Simulation summary

With r2SCAN, we obtain for a (100)-oriented Ba2 Hf1 O4 surface (#139) an adsorption energy of F from the exchange-correlation functional chosen for this run of 0.114 eV.